{"compound": "Si(111), with one H on each top Si atom", "system": "etch step (*Si)SiHF2 + HCl(g) → *SiH + SiHClF2(g) (HCl breaking the last Si-Si back bond), 1.15 nm² cell", "method": "HSE06-D3(BJ)//r2SCAN+rVV10", "remark": "its k-points omit Γ, so the gap may be too wide", "lowest unoccupied level of the slab (after the step, with any gaseous product gone, relative to vacuum) [eV]": -3.47}